1. low cristobalite (SiO2), (001) facet, film 7.0 angstroms in thickness: LDA (remark: doubtful: it includes the strain energy of another functional's geometry) surface energy 2.2 J/m2; vs experiment: SiO2 (phase not stated): mean surface energy = 0.3 J/m²